Calculated properties

| compound | space group | system | theory | remark | result |
|---|---|---|---|---|---|
| Cd2Ag3CuGe2S2Te6 | P1 | - | r²SCAN | - | average volume per atom 28.7 Å^3/atom |
| Ti4MoCu3 intermetallic | P4/mmm | neutral Cu-on-Mo antisite defect, 32-atom cell, from the pure elements | r²SCAN | - | formation enthalpy 0.20 eV |
| PtNi4CuAl4 intermetallic | Amm2 | (010)-oriented surface, 5.7 Å film | PET-OMat-S (machine-learned potential) | - | surface energy per unit area 1.73 J/m^2 |
| La2Sc2Bi2P (lanthanum scandium bismuth phosphide) | I4/mmm | neutral vacant La site, 35-atom cell | DFT-LDA | - | N(E) within ~0.4 eV of EF 0.771 states/eV per atom |
| MgCu2Se2 (magnesium copper selenide) | R-3m | (11-20)-oriented surface, 15.7 Å film | PBEsol+D3 | - | surface energy per unit area 0.97 J/m^2 |
| (11-20) Al2InPSb2 surface | P3m1 | 10.7 Å film | HSE | - | calculated smallest direct gap 1.442 eV |
| SrYPt2P2 | P-3m1 | S substituting for P, 1 in 8 | r2SCAN+SOC | - | N(E) within ~0.4 eV of EF 0.266 states/eV per atom |
| Sr3Pd4Sn7 intermetallic | P-1 | neutral vacant Sn site (12-fold site), 28-atom cell, from the pure elements | r2SCAN+SOC | doubtful: it includes the strain energy of another functional's geometry | formation enthalpy 0.89 eV |